Calculated properties

We ran r2SCAN meta-GGA on cubic BN (F-43m) containing 2.7×10²¹ cm⁻³ substitutional Si on N sites (3.12% site fraction) (neutral impurities periodically arranged on sites of 3m symmetry, undoped crystal's r2SCAN cell dimensions, no spin-orbit interaction) (remark: not checked against measurements; another form is close in energy, and other methods may prefer it) and found that its calculated mean energy of the second-lowest minority-spin Si p level in the gap (above the valence band edge) is 2.87 eV, its calculated bottom of the second-lowest minority-spin Si p level in the gap (above the valence band edge) is 2.60 eV, its calculated top of the second-lowest minority-spin Si p level in the gap (above the valence band edge) is 3.09 eV, its filling of the second-lowest minority-spin Si p level in the gap is 0.0 % and its share on Si of the second-lowest minority-spin Si p level in the gap is 27 %. We ran rev-vdW-DF2 on the band of the antisymmetric C-H stretch of CH2 bonded to C and N (the lower in wavenumber of 2 such; one mode per cell) at the reacting site before the step O-H* + (O)2Hf(NEtMe)2* → (O)3Hf(NEtMe)* + HNEtMe (earlier: Hf(NEtMe)4 binds at O-H and loses NEtMe as HNEtMe, then the grafted group loses NEtMe as HNEtMe to another O-H) on amorphous SiO₂ surface carrying 4.1 × 10¹⁴ OH/cm² (slab model with a cell area of 1.5 nm²) (remark: not checked against measurements; one small patch, and a learned potential made the glass) and found that its surface-normal component of the infrared intensity per cell is 18 km/mol. When a Zn_Y center in cubic Y₂O₃ (charge -2, spin 1/2, on the Y site with 6 O at a mean 2.28 Å, about C1 symmetry, nucleus: O with 1 Zn at 2.01 Å and 3 Y at 2.23 to 2.29 Å, 2.01 Å from the atom with the most spin) is calculated with HSE06 hybrid DFT (remark: this charge is never the stable one), the p-projected spin magnetization within the atom's PAW sphere is 0.047 electrons. We ran r²SCAN on HSE06 geometries on a nearest-neighbor v_Al–Ge_Al pair in wurtzite AlN (P6₃mc) (charge +1, spin 3/2, about Cs symmetry, nucleus: N with 3 Al at 1.88 to 1.89 Å, with the most spin, mean of 2 alike) (remark: in a test radical the isotropic part was over 25% off the all-electron value) and found that its isotropic hyperfine parameter A_iso of ¹⁴N is 16.8 MHz and its dipolar hyperfine coupling T of ¹⁴N (A∥ = A_iso + 2T) is 12.1 MHz. When Ti on Hf's site next to interstitial O in monoclinic HfO2 (P21/c) (charge +1, spin 1/2, about C1 symmetry, nucleus: Hf with 8 O at 2.04 to 2.75 Å, 2.75 Å from the atom with the most spin) is calculated with PBEsol on HSE06 geometries, the site spin magnetisation (Voronoi-cell integration) is 0.001 electrons. We ran PBEsol on HSE06 geometries on a nearest-neighbor Se_Si–Al_Si pair in diamond cubic Si (charge 0, spin 1/2, about C3v symmetry, nucleus: Si with 4 Si at 2.36 Å, 4.5 Å from the atom with the most spin, mean of 3 alike) (remark: probably depends on the cell's size; the isotropic part lacks core polarization) and found that its A_iso(²⁹Si) is -12.1 MHz and its axial component b of the ²⁹Si hyperfine tensor (A∥ = a + 2b) is 0.04 MHz. We ran HSE06 on r²SCAN geometries on a Ga atom (bonded to 4 O; 3.69 Å from the defect) at an O vacancy (charge +2; the missing O was bonded to 3 Ga; nearest metals Ga at 2.0 Å, Ga at 2.1 Å, Ga at 2.2 Å, In at 3.2 Å and Ga at 3.7 Å) in In-Ga-O in the amorphous phase (In:Ga at. ratio 1:2) (remark: such values missed their lab check; a learned potential made the glass; includes a lasting rearrangement of the glass) and found that its ⁷¹Ga QCC (C_Q) is -21.8 MHz. We ran r²SCAN+rVV10 on Mn_2/1T-SnS₂ (monolayer) (lowest-energy configuration found, surface reaction allowed) (remark: this method missed its lab check; an atom lies within the surface; it reacts with the surface, and a lower structure may well be missing) and found that its cluster binding energy per atom vs. separated adatoms on the surface (positive = bound) is 0.08 eV and its per-atom atomization energy of the supported cluster, to free atoms and the bare surface is 3.37 eV. We ran PBEsol on HSE06 geometries on a nearest-neighbor N_O–La_Zr pair in zircon-type ZrSiO₄ (charge +1, spin 1/2, about C1 symmetry, nucleus: La with 7 O at 2.29 to 2.47 Å and 1 N at 2.64 Å, part of the defect, 2.64 Å from the atom with the most spin) (remark: a lower, rearranged state exists; the isotropic part lacks core polarization) and found that its ¹³⁹La Fermi contact hyperfine coupling is 22.9 MHz and its lanthanum-139 axial hyperfine parameter b (with A∥ = a + 2b) is 28.4 MHz. We ran r²SCAN + harmonic transition-state theory on P diffusing interstitially in Ti (P6₃/mmc) (along the fastest axis, parallel to the (001) plane, PH₃ and H₂ partial pressures of 1 bar each, dilute-solution approximation, compound formation neglected) (remark: not checked against measurements; reaching this path from the most stable site may cost more; beyond the dilute limit, so only a formal value) and found that its log10 P (permeability in atoms/m/s, T = 100 °C) is 29.8, its log10 P (permeability in atoms/m/s, T = 400 °C) is 27.1 and its log10 P (permeability in atoms/m/s, T = 800 °C) is 26.0. We ran LAK on r²SCAN geometries on an O atom (bonded to 1 Ga and 3 Zn; 3.09 Å from the defect) at an O vacancy (charge 0; the missing O was bonded to 1 Ga and 3 Zn; nearest metals Ga at 1.5 Å, Zn at 1.6 Å, Zn at 2.7 Å, Zn at 2.8 Å and Zn at 3.1 Å) in amorphous Ga-Zn oxide (Ga:Zn = 1:5) (remark: such values missed their lab check; a learned potential made the glass) and found that its ¹⁷O quadrupole coupling C_Q (eQV_zz/h) is -2.40 MHz. We ran HSE06 hybrid DFT on a nearest-neighbor Ta_Zr–Al_Zr pair in monoclinic ZrO₂ (charge -1, spin 1/2, about C1 symmetry, nucleus: Zr with 7 O at 2.04 to 2.28 Å, 3.4 Å from the atom with the most spin) (remark: hardly checked against measurements for such a metal; the isotropic part is numerically unsure by about 3 MHz; the isotropic part lacks core polarization) and found that its isotropic ⁹¹Zr HFCC is -13.7 MHz. We ran optB88-vdW//rev-vdW-DF2 on SiH₃SiH₂ on Ru(0001) with 1.3 hfac nm⁻² preadsorbed (1.59 nm² cell, hfac: hexafluoroacetylacetonate) (remark: the same calculation in rev-vdW-DF2 missed its lab check on clean surfaces; a bond is so stretched that an adsorbate may be little more than its pieces; an adsorbed state may be short-lived) and found that its ΔE_form (ref. SiH₄(g) and H₂(g)) is -4.30 eV. We ran HSE06 hybrid DFT on Mg on Ga's site with added H near the interface of Al2O3 on Al0.25Ga0.75N(0001) (interface 1 (Al₂O₃ on Ga-polar Al₀.₂₅Ga₀.₇₅N(0001)), 3.5 Å into the Al₀.₂₅Ga₀.₇₅N) (remark: one site in one model; its depth differs with its charge) and found that its total spin magnetisation in charge state 0 is 0.00 μ_B. When the surface reaction CHCHCHCHCCH₂C* + O* ⟶ CHCCHCHCCH₂C* + OH* on the Ir(100) slab is calculated with harmonic transition-state theory on RPBE//rev-vdW-DF2, the log10 k_fwd (s⁻¹ per site, unit coverages) at 200 °C is -0.9, the log10 k_fwd (s⁻¹ per site, unit coverages) at 300 °C is 1.6, the log10 k_fwd (s⁻¹ per site, unit coverages) at 400 °C is 3.3 and the log10 of the site-normalized backward rate constant in s⁻¹ at unit coverages, 300 °C is -4.3. We ran r2SCAN meta-GGA on cleavage on the (10-10) plane of TaN (P-62m) (ε-phase structure, cut between atomic planes 1.50 Å apart, with Ta and N outermost on one side and Ta on the other) (remark: r2SCAN probably overstates the clean faces' magnetism) and found that its normal traction Tn at rigid opening δ = 0.15 Å is 33.2 GPa, its normal traction Tn at rigid opening δ = 0.3 Å is 50.6 GPa, its normal traction Tn at rigid opening δ = 0.45 Å is 57.3 GPa, its normal traction Tn at rigid opening δ = 0.51 Å is 57.8 GPa, its normal traction Tn at rigid opening δ = 0.6 Å is 57.0 GPa and its normal traction Tn at rigid opening δ = 0.8 Å is 50.3 GPa. We ran optB88-vdW//rev-vdW-DF2 on the reaction MoF6(g) + 3/2 H2(g) + NH3(g) → MoN(s) + 6 HF(g) (remark: this method missed its lab check, putting depositions too far uphill) and found that its reaction energy from total electronic energies is 1.50 eV, its ΔG_rxn (200 °C, each gas at 1 bar) is -0.13 eV, its ΔG_rxn (300 °C, each gas at 1 bar) is -0.48 eV and its ΔG_rxn (400 °C, each gas at 1 bar) is -0.83 eV. When an ordered monolayer of the carboxylic acid C7H6O2 (R-COOH → RCOO* + H*, R = phenyl, H* on a surface anion) on bare rutile TiO₂(110) (Γ = 5.23 molecules nm⁻², 2/cell) is calculated with rev-vdW-DF2 (remark: sensitive to the slab's thickness; not every molecule is bonded to the surface; protons moved, so the layer isn't quite the equation's product), the mean number of adsorbate–substrate bonds is 1 per molecule and the bond length ⟨r(O_mol–Ti_surf)⟩ is 2.06 Å. When gaseous Si(iPr)Cl3 (name: trichloro(isopropyl)silane) is calculated with G0W0@ωB97X-D3(BJ)//ωB97X-D3(BJ), the ionisation energy of occupied level 13, counted from the highest, degenerate levels grouped is 17.5 eV. When the reaction MoCp(CO)2(NO)* → Mo(CO)2(NO)* + (Cp)* on Mo(321) precovered with 10.8 H per nm² (1.67 nm² cell) is calculated with r²SCAN+rVV10//rev-vdW-DF2 (remark: the same calculation in rev-vdW-DF2 missed its lab check on clean surfaces' barriers; an adsorbed state may be short-lived; the barrier may be far too high, as the path may not begin at the reactant's lowest pose; only an estimate, as no saddle converged), the Ea from the adsorbed reactant is 2.81 eV. When an excess Sb atom in non-crystalline TiB₂ (atom relaxed after insertion at the largest voids, unweighted mean over sites) is calculated with RPBE on r²SCAN geometries (remark: the same calculation in r2SCAN missed its lab check; a learned potential made the glass; the glass settled further at some sites; other atoms move most in some hops; single hops understate the barrier to diffusion), the single-hop diffusion barrier, easiest hop is 3.32 eV. We ran rev-vdW-DF2 on the carbon-depositing step CH₃C(O)₂CHC(C)O* → CH₃C(O)₂CHCO* + C* on the (100) face of rhodium (remark: this method missed its lab check) and found that its Ea from the adsorbed reactant is 0.84 eV. When the reaction Zn* + 2 F* + 2 CH3OH(g) → Zn(OCH3)2(g) + 2 HF(g) at the added Zn atom (originally bonded to 5 F) on ZnF₂(110) with one added ZnF₂ unit (in-plane supercell area: 1.65 nm2) is calculated with r²SCAN+rVV10 (remark: this method missed its lab check on which materials etch), the ΔE_overall per atom removed is 3.34 eV. We ran B3LYP-D4/C-PCM on the second transition state in the aqueous cleavage of the Zn-O bond of Zn(OH)(H2O)2-OGa(OH)2(H2O) (a cluster model of an oxide of In, Ga, Zn or Sn, such as IGZO or ITO) by oxalic acid (3 further explicit waters, etchant at 1 mol/L, a path on which the metal first binds the new group; at this point: Zn-O forms) and found that its abs(ν_imag) is 39 cm⁻¹.